Computed values

Calculations on a loss peak (mostly the O-H stretch of hydrogen-bonded OH bonded to Ge) in the infrared difference spectrum (after less before, reacting groups only, field normal to the surface, 20 cm-1 line width) of the step Ge-O-H* + Hf(NMe2)4 → Ge-O-Hf(NMe2)3* + HNMe2 (earlier: GeCl4 binds at O-H and loses Cl as HCl, then H2O replaces the grafted group's Cl with OH, releasing HCl (three times)) on α-cristobalite SiO2(101) with 4.9 single silanols per nm² (1.6 nm² cell) with r2SCAN+rVV10 (remark: such values missed their lab check in r2SCAN+rVV10; the product may have lower forms) yield a harmonic wavenumber of 3515 cm-1.
With DFT (r2SCAN), we obtain for an O atom (bonded to 1 Ga and 3 Zn at 1.84 to 2.09 Å) in amorphous mixed oxide of indium, gallium and zinc in the atomic proportions 1:1:4 (defect-free, melt-quenched sample 6) (remark: such values missed their lab check; a learned potential made the glass) a quadrupole coupling C_Q of ¹⁷O of -1.85 MHz and a field-gradient asymmetry η of 0.71.
Calculations on H_i near the Al2O3/In0.5Ga0.5As(110) interface (0.1 Å into the amorphous Al2O3 from interface 2, the lower (110) face of In0.5Ga0.5As against Al2O3, bonded to 1 As at charge +1, bonded to 1 As at charge -1) with hybrid DFT (HSE06) (remark: one site in one model; one charge is only metastable; this method missed its lab check) yield a transition level above valence band of In0.5Ga0.5As (+1/0) of 1.38 eV, a transition level below conduction band of In0.5Ga0.5As (+1/0) of -0.86 eV, a transition level above valence band of amorphous Al2O3 (+1/0) of 4.66 eV and a transition level below conduction band of amorphous Al2O3 (+1/0) of 0.78 eV.
With HSE06 on r2SCAN geometries, we obtain for an H atom (neighbours Ga at 1.64 Å (which has 3 O), Zn at 1.87 Å (4 O); nearest O at 2.70 and 2.71 Å) at an O vacancy holding two H (charge +2; as one H on metal and a hydroxyl; the missing O was bonded to 2 Ga and 1 Zn; nearest metals Ga at 1.8 Å, Zn at 1.9 Å, Ga at 2.8 Å, Ga at 3.2 Å and In at 3.5 Å) in amorphous mixed oxide of indium, gallium and zinc in the atomic proportions 10:1:1 (remark: such values missed their lab check, which had only other elements; a learned potential made the glass) a quadrupole coupling C_Q of ²H of 0.066 MHz and a field-gradient asymmetry η of 0.23.
With rev-vdW-DF2, we obtain for the reaction Al(CH3CH(CH2)CH3)F* → AlF* + CH3CH(CH2)CH3* on Al-terminated D023-ZrAl3(110) a Al-C distance in the transition state (breaking bond) of 2.37 Å, a magnitude of the transition state's imaginary frequency (rigid slab) of 16 cm-1, a net Bader charge on the adsorbate in the transition state of -0.76 e and a zero-point correction to the forward barrier of -0.02 eV.
With transition-state theory with Eckart tunneling on r2SCAN-D4//ωB97X-D3(BJ) (ωB97X-V for some structures), we obtain for the gas-phase abstraction reaction of RuCl2(CO)3 with CH3 to give RuCl(CO)3 and CH3Cl (remark: not checked against measurements) a log10 of the rate constant in cm³ molecule⁻¹ s⁻¹ (100 °C, high-pressure limit) of -16.4, a log10 of the rate constant in cm³ molecule⁻¹ s⁻¹ (200 °C, high-pressure limit) of -15.8, a log10 of the rate constant in cm³ molecule⁻¹ s⁻¹ (300 °C, high-pressure limit) of -15.3 and a log10 of the rate constant in cm³ molecule⁻¹ s⁻¹ (400 °C, high-pressure limit) of -15.0.
Calculations on planar-constrained hexagonal h-AlN with 8.33% of the cations replaced by Zn and 8.33% by Ti (epitaxially strained to the (0001) plane of the wurtzite phase at +3% biaxial strain, single Al40Zn4Ti4N48 SQS) with r2SCAN+rVV10 yield an effective coordination number of N of 4.1 and a mean bond length of N of 1.911 Å.
With rev-vdW-DF2//r2SCAN+rVV10, we obtain for the reaction N(g) → N(surface) on initially bare Rh(100), after adsorbing 7.0 N per nm² (1.15 nm² cell) (remark: r2SCAN+rVV10 missed its lab check; r2SCAN+rVV10's magnetism here may be an artefact) a mean reaction energy (from zero up to this coverage) of -5.70 eV.